SrPr3Ir2Ge6 in P6/mmm
functional: DFT-r2SCAN
shear modulus: 54 GPa
Young's modulus: 134 GPa

rhombohedral Zr2AsTe2 in No. 166
functional: r2SCAN+D4
shear modulus: 26 GPa
Young's modulus: 63 GPa

full-Heusler SnHfNi2 in No. 225
functional: DFT-PBEsol
shear modulus: 54 GPa
Young's modulus: 147 GPa

trigonal CoBiTeO6 in No. 163
functional: r2SCAN+U
shear modulus: 76 GPa
Young's modulus: 198 GPa

LiCuO in I4/mmm
functional: DFT-r2SCAN
shear modulus: 36 GPa
Young's modulus: 93 GPa

orthorhombic Rb2Te3 in No. 62
functional: r2SCAN+rVV10
shear modulus: 8 GPa
Young's modulus: 21 GPa

tetragonal Al2CoMn in No. 123
functional: DFT-r2SCAN
shear modulus: 101 GPa
Young's modulus: 235 GPa

trigonal Mg3As2
functional: DFT-r2SCAN
shear modulus: 26 GPa
Young's modulus: 69 GPa